Computed values

HSE06-D3(BJ)//r2SCAN+rVV10 with a ωB97M-V cluster correction predicts that the reaction SiCl4(g) → SiCl3* + Cl* (dissociative adsorption) at the two atoms of one dimer (bare Si and bare Si) on (2×1)-reconstructed Si(001) slab with the remaining surface sites capped by Cl atoms (simulation cell of area 2.36 nm²) (remark: not checked against measurements) has an energy of adsorption of the unreacted species (exothermic taken as negative) of -0.63 eV and a reaction energy ΔEr with respect to the isolated reactants of -2.19 eV.

RPBE//r2SCAN+rVV10 gives the reaction O-H* + B(OEt)3 → O-B(OEt)2* + EtOH (first ligand exchange) on α-cristobalite SiO₂(101) with 4.9 Q3 silanols (single Si-OH) per nm² (surface supercell of 1.63 nm²) (remark: not checked against measurements) a precursor-state adsorption energy before reaction (negative = bound) of 0.12 eV, a reaction energy from separated reactants to separated products of -0.01 eV, an E(separated products, best site found) − E(separated reactants) of 0.15 eV, a reaction energy ΔE, separated reactants → adsorbed products (before desorption) of 0.60 eV and a desorption energy of the gas-phase product of -0.60 eV.